Calculated properties

Pd4Au3In4 (Immm)
functional: r2SCAN
colour parameter L*: 83
a* value: 0.00
CIELAB b*: 10
C* value in CIELAB color space: 10

LiBaGaAs2 (C2/m)
functional: r²SCAN+SOC
spin splitting of the valence band: 0.00 meV
linear-in-k valence-band spin-splitting parameter: 0.00 eV Å
magnitude of the conduction-band spin splitting: 0.00 meV
linear spin-splitting coefficient of the conduction band: 0.00 eV Å

Zr3Ru4Ga (P4/mmm), 99Ru Mössbauer spectrum
functional: r2SCAN
⟨δ⟩ relative to Ru metal: -0.21 mm/s

MoNi4 (I4/m)
functional: r2SCAN
N_4d(EF) of Mo in states/(eV·Mo atom): 0.94
N_3d(EF) of Ni in states/(eV·Ni atom): 0.93